DFT results

With DFT-PBEsol, we obtain for Ge1 O4 Pb1 [P21/c] a bulk modulus of 185 GPa.
With PET-MAD-S 1.6 (machine-learned potential), we obtain for CdTl4Sb4Te [R3m] a bulk modulus of 40 GPa.
With PET-OMat-S (machine-learned potential), we obtain for Bi1 La1 Na2 Te4 [P2/m] a bulk modulus of 26 GPa.
Calculations on Y2ZrIn2 [Immm] with SevenNet-l3i5 (machine-learned potential) (remark: doubtful: it relaxed to a cell whose proportions differ from the given one's by over 8%) yield a bulk modulus of 65 GPa.
With PET-MAD-S 1.6+D3(BJ) (machine-learned potential), we obtain for Cu1 La1 O2 [P63/mmc] a bulk modulus of 107 GPa. As measured, Cu1 La1 O2 (delafossite, R-3m) has a bulk modulus of 154 GPa (powder, 298 K, 3rd-order Birch-Murnaghan fit, high-pressure XRD).
With DFT-PBEsol, we obtain for B1 Ca1 Ir2 P1 [I4mm] a bulk modulus of 111 GPa.
With MACE-MPA-0 (machine-learned potential), we obtain for Mn1 Pd8 [I4/mmm] a bulk modulus of 141 GPa.
With PET-OMAD-S (machine-learned potential), we obtain for Na4CdN2 [R-3m] a bulk modulus of 38 GPa.
Calculations on YPt3P [I4mm] with DFT-PBEsol yield a bulk modulus of 191 GPa.
Calculations on LaNi2Si2 [I4/mmm] with PET-OMAD-S (machine-learned potential) yield a bulk modulus of 118 GPa.
With DFT-PBEsol, we obtain for Ge2 Ni4 Pd1 Pt3 Si2 [I4mm] a bulk modulus of 215 GPa.
Calculations on Bi1 Mg2 S1 [R-3m] with DFT-PBEsol yield a bulk modulus of 56 GPa.
With DFT (LDA), we obtain for Al1 B1 Te4 Zn1 [I-4] a bulk modulus of 45 GPa.
Calculations on CsLaSSe [R3m] with PET-OMat-S (machine-learned potential) yield a bulk modulus of 33 GPa.
With PET-OMat-S (machine-learned potential), we obtain for Au1 Rb1 Se2 Te1 [C2/c] a bulk modulus of 12 GPa.
Calculations on Cu1 Nb1 Zn1 [Cmcm] with MACE-MPA-0 (machine-learned potential) yield a bulk modulus of 144 GPa.